Simulation summary

HISS predicts that a 2D form of MoSeTe (Imm2, orthorhombic) (1-layer-thick film) has a calculated direct band gap of 1.654 eV.

r2SCAN+SOC gives As_{Se} (site 2 of 7) in Be3Cd2Se7Zn2 (Cm, monoclinic) (1 of 21 replaced) (remark: doubtful: it includes the strain energy of another functional's geometry) a ΔE_sub of 2.33 eV.

DFT-PBEsol predicts that Nb3Ta2Te4 (Cm, monoclinic) has a density of states within about 0.4 eV of the Fermi energy of 0.610 states/eV per atom, a G_VRH of 45.47 GPa, an isotropic Young's modulus in the Voigt–Reuss–Hill (VRH) scheme of 119.0 GPa, a maximum phonon frequency at Γ (simulation cell) of 240.3 1/cm, a Hill-averaged Poisson ratio of 0.308 and a polycrystalline longitudinal sound velocity of 4.045 km/s.

DFT-r2SCAN predicts that a (0 1 0)-oriented surface of CoCu4Ni (Cm, monoclinic) (7.4 Å thick layer) has a net magnetic moment μ of 0.40 μB/atom.

SevenNet-0 (machine-learned potential) predicts that Cu3MgS2Te2 (C2, monoclinic) has a G_VRH of 13.18 GPa, an isotropic Young's modulus in the Voigt–Reuss–Hill (VRH) scheme of 36.52 GPa, a maximum phonon frequency at Γ (simulation cell) of 328.5 1/cm, a Hill-averaged Poisson ratio of 0.386, a polycrystalline longitudinal sound velocity of 3.771 km/s and a polycrystalline transverse sound velocity of 1.625 km/s.

DFT-HSE06 gives Rh4Sc2SnZn (R-3m, rhombohedral) (remark: doubtful: it includes the strain energy of another functional's geometry) a formation energy per atom of -1.11 eV per atom.

MACE-MPA-0 (machine-learned potential) predicts that neutral Ta_{i} in Se5TaTeZr2 (P1, triclinic) (36 atoms per supercell, pure elements as reference) (remark: doubtful: it includes the strain energy of another functional's geometry) has an energy of formation of 0.21 eV.

DFT-PBEsol gives ordered Hf2Se0.5S0.5 (P-6m2, hexagonal) a density of states within about 0.4 eV of the Fermi energy of 0.470 states/eV per atom.

HSEsol predicts that neutral V_{Mo} (site 3 of 8) in Mo8P5 (Pm, monoclinic) (26 atoms per supercell) has a density of states within about 0.4 eV of the Fermi energy of 0.465 states/eV per atom.

DFT (LDA) predicts that ordered WAl0.5Ga0.5Se4 (Cm, monoclinic) has a volume per atom of 20.3 Å³/atom.

DFT-r2SCAN predicts that In_{Ag} (next to 8 Ag and 4 Au) in Ag3Au2 (I4/mmm, tetragonal) (1 of 15 replaced) (remark: doubtful) has a ΔE_sub of -0.28 eV.

DFT-PBEsol gives a neutral Ge interstitial in Zn3In2Ge3N8 (Cmm2) (32-atom cell, from the pure elements) an energy of formation of 3.28 eV.

DFT-PBEsol predicts that a (10-10)-oriented surface of Cl6LiTiTl2 (P-3m1, trigonal) (5.9 Å thick layer) has a workfunction of 4.02 eV.

DFT-r2SCAN predicts that a (1 1 0)-oriented surface of CoCu3Sc4 (P4/mmm, tetragonal) (8.9 Å thick layer) (remark: doubtful) has a specific surface energy of 1.48 J/m^2.

r2SCAN+D3(BJ)+SOC predicts that As substituting for S (site 2 of 6) in Cd7S6Se (R3m) (1 in 18) (remark: doubtful: it includes the strain energy of another functional's geometry) has a ΔE_sub of 2.69 eV.

DFT-PBEsol gives Nb3Mo2CrN6 (C2/m) (remark: not the ground state; doubtful) a formation energy per atom of -0.87 eV per atom.

DFT-PBEsol gives Cu substituting for Zn (site 1 of 2) in Mg2CdZn2O5 (Imm2) (1 in 10) a net spin magnetic moment per cell of 1 Bohr magnetons and a max. atomic spin moment ms of 0.572 Bohr magnetons.

r2SCAN+D3(BJ)-ATM gives a (1 0 0)-oriented surface of Ag2KO4V (I-42m, tetragonal) (8.7 Å thick layer) an electron affinity (EA) of 4.08 eV.

DFT-HSE06 predicts that neutral Ca_{i} in BrCa2H3 (P-3m1, trigonal) (54 atoms per supercell, pure elements as reference) has an energy of formation of 5.16 eV.

DFT-r2SCAN predicts that PtSiSm (I41md, tetragonal) has a volume per atom of 21.3 Å³/atom.

DFT (LDA) predicts that AgAu2CaZn2 (P-3m1, trigonal) (remark: doubtful: it includes the strain energy of another functional's geometry) has a formation energy per atom of -0.37 eV per atom.

OFR2 predicts that Zr2RuOsFe2Sn2 (P-42m) (remark: doubtful: it includes the strain energy of another functional's geometry) has a formation energy per atom of -0.32 eV per atom.

DFT-r2SCAN gives a neutral Cu vacancy in Ni5Cu4 (I4/mmm) (27-atom cell) an average outward displacement of the defect's nearest neighbors of -0.027 Å and a maximum host-atom displacement Δr_max of 0.047 Å.

SOGGA11 predicts that neutral Ca_{i} in Ca5CoO6 (C2/m, monoclinic) (36 atoms per supercell) has a net spin magnetic moment per cell of 7 Bohr magnetons and a max. atomic spin moment ms of 2.462 Bohr magnetons.